Simulation summary

Within DFT (PBEsol), the Σ3 symmetric tilt grain boundary with (112) boundary plane and [1-10] tilt axis in CsCl-type NiAl (uniaxial strain normal to the GB at 0 K (transverse lattice clamped), 44-site bicrystal supercell, 4.0 Å minimum lateral extent, 13 Å between boundaries) (remark: not checked against measurements) is found to have an ITS change from bulk (same loading direction, primitive cell) of -16.1 %.